DFT results

Formula  Case  Method  Remark  Quadrupole coupling C_Q of ¹¹⁵In [MHz]
non-crystalline In-Ga oxide of metal composition In:Ga = 3:1  In atom (bonded to 6 O; to 5 O without the defect; 2.79 Å from the defect) at interstitial H (charge +1; as a hydroxyl; nearest metals Ga at 2.3 Å, In at 2.6 Å, In at 2.8 Å, In at 3.0 Å and In at 3.0 Å)  LAK on r2SCAN geometries  such values missed their lab check, which had only other elements; a learned potential made the glass  -162